Computed values

Q: What does r²SCAN give for Zr3Fe3GaGe2 (P-62m, #189)?
A: The resistivity–mean free path product along the worst axis is 29.5 ×10⁻¹⁶ Ω m².

Q: What does r²SCAN give for TaRu2 (Pnma)?
A: The calculated energy gap including spin-orbit interaction is 0.00 eV.

Task: estimate the r²SCAN+rVV10 result for C5H4CdN2O5 (P21/c).
Answer: EFG V_zz (Cd) -10.9 ×10²¹ V/m² and electric field gradient asymmetry η at the cadmium nucleus 0.51

Task: estimate the r²SCAN result for La2AgAu2 (P4/mbm, #127).
Answer: interband part of Im ε(ω) at a photon energy of 0.5 eV 91, interband part of Im ε(ω) at a photon energy of 0.75 eV 48, interband part of Im ε(ω) at a photon energy of 1 eV 26, interband part of Im ε(ω) at a photon energy of 1.25 eV 23, interband part of Im ε(ω) at a photon energy of 1.5 eV 14 and interband part of Im ε(ω) at a photon energy of 2 eV 9.0